{"formula": "amorphous InGaZnO_x (In/Ga/Zn molar ratio 1/3/6)", "case": "O atom (neighbours Zn at 1.97 Å (which has 4 O), Ga at 2.02 Å (5 O), Zn at 2.10 Å (5 O), In at 2.16 Å (6 O)), pristine structure from quench run 5", "xc": "r2SCAN ΔSCF", "remark": "not checked against measurements; a learned potential made the glass", "O 1s BE shift vs. mean O BE of the defect-free film [eV]": -0.48}
{"formula": "P_1 on clean ZrN(100)", "xc": "rev-vdW-DF2", "remark": "not checked against measurements; the program warned about an electronic state", "Ead, free-atom reference (negative for exothermic adsorption) [eV]": -4.474}
{"formula": "clean monoclinic HfO2(001)", "case": "ordered monolayer of the carboxylic acid C12H24O3 (R-COOH → RCOO* + H*, R = 11-hydroxyundecyl, H* on a surface anion), 3.79 molecules/nm², 1 per cell", "xc": "optB88-vdW on rev-vdW-DF2 geometries", "remark": "not checked against measurements; the surface may rebuild to a lower form; includes a rearrangement of the surface", "grafting energy per molecule from the vapour onto the ungrafted surface (favourable when negative) [eV]": -3.82}
{"formula": "bare Ge(100), with buckled dimers (p(2×2))", "case": "C atom (bonded to 3 F and C; one of 2 alike) of intact adsorbed hexafluoroacetylacetone (enol), coverage 0.78 per nm²", "xc": "PBEsol ΔSCF on r2SCAN+rVV10 geometries", "remark": "its lab check passed, but had no case like this; less sure, as electrons probably drifted into a level that the hole pulls down", "C 1s BE (vs. E_vac of the adsorbate-free surface, one-point calibration to experiment) [eV]": 296.29}
{"formula": "Al6Re", "sg": "Cmcm", "case": "Al vacancy neighboring C at an interstitial site, Al vacancy, Wyckoff position 8f", "xc": "LAK + defect scattering theory", "remark": "not checked against measurements; only the initial slope, as a whole at.% may add far less", "average residual resistivity per at.% over crystal directions, dilute limit [μΩ cm per at.%]": 114}
{"formula": "α-cristobalite SiO2(101) surface with 4.9 single silanol groups/nm²", "case": "reaction O-H* + SiH3(NEt2) → O-SiH3* + HNEt2 (first ligand exchange), periodic cell with a 1.63 nm² cross section", "xc": "r2SCAN+rVV10", "TS bond length of the new H-N bond [Å]": 1.04, "TS bond length of the new Si-O bond [Å]": 2.62, "TS bond length of the scissile O-H bond [Å]": 1.78, "TS bond length of the scissile Si-N bond [Å]": 1.84}
{"formula": "gallium monoarsenide (GaAs)", "sg": "F-43m", "case": "interstitial Zn atom at the As-type core of the Frank partial of vacancy character, b = 1/3⟨111⟩, line direction ⟨110⟩, stacking fault on (111), lowest-energy core structure found, one defect per 16.0 Å of dislocation line", "xc": "DFT-r2SCAN", "distance between zinc and its closest atom in the bulk, charge +2 [Å]": 2.51, "q_Löwdin(Zn), bulk, defect charge +2 [e]": 1.40}
{"formula": "gaseous PtMe3(NH2)", "case": "name: amidotrimethylplatinum", "xc": "ωB97M-V//ωB97X-D3(BJ)", "remark": "not checked against measurements", "IP_vert [eV]": 8.35, "adiabatic ionisation potential (AIP) [eV]": 7.64, "EA_vert [eV]": 0.32, "adiabatic EA [eV]": 1.56}